Simulation summary

Crystal	Space group	Functional	Computed bandgap [eV]
lead hexachloroplatinate	R-3m	hybrid DFT (HSE06)	2.56
MoSnSb	Fddd	DFT (r2SCAN)	0.00